{"compound": "substitutional Ti_Si in an a-HfO2/a-SiO2 stack between TiN(001) electrodes with an O excess of 1.7 nm⁻²", "system": "2.8 Å from the electrode's outer plane at interface 2 (with the amorphous SiO2), at a site bonded to 4 O, 8.6×10¹³ per cm²", "method": "LAK", "remark": "one site in one model", "change in the electrode's Bader electron count caused by the defect": 0.03, "Bader charge of the Ti atom [e]": 2.30}
{"compound": "C_i in a supercell of a-Al2O3 between TiN(001) electrode slabs with an added 5.2 O per nm²", "system": "1.9 Å from the electrode's outer plane at interface 1, 8.6×10¹³ per cm²", "method": "DFT-PBEsol", "remark": "one site in one model", "change in the electrode's Bader electron count caused by the defect": 0.63, "Bader charge of the C atom [e]": 0.96}
{"compound": "F on O's site in a stack of monoclinic HfO2(010) between TiN(001) electrodes with 3.7 more O per nm²", "system": "4.7 Å from the electrode's outer plane at interface 1, in the monoclinic HfO2, at a site bonded to 3 Hf, 9.4×10¹³ per cm²", "method": "LAK", "remark": "one site in one model", "change in the electrode's Bader electron count caused by the defect": 0.69, "Bader charge of the F atom [e]": -0.80}
{"compound": "F replacing O in amorphous HfO2 between ruthenium (0001) electrodes", "system": "4.0 Å from the electrode's outer plane at interface 1, in the amorphous HfO2, at a site bonded to 3 Hf, 10.5×10¹³ per cm²", "method": "DFT-HSE06", "remark": "one site in one model; the defect moves or rebonds away from this site; another charge is nearly as low; run without spin", "change in the electrode's Bader electron count caused by the defect": 0.48, "shortest bond length of the F atom, to Hf [Å]": 2.050, "Bader charge of the F atom [e]": -0.80}